DFT results

[DFT (r2SCAN)] alpha-Al2O3 in R-3c, interstitial Co, charge -1 (remark: such values missed their lab check, which had only other elements): initial-state Al 2p core-level binding energy shift relative to the pristine crystal for an atom 3.2 Å from the defect center = -0.39 eV, initial-state Al 2p core-level binding energy shift relative to the pristine crystal for an atom 3.4 Å from the defect center = -0.67 eV, initial-state Al 2p core-level binding energy shift relative to the pristine crystal for an atom 4.4 Å from the defect center = -0.80 eV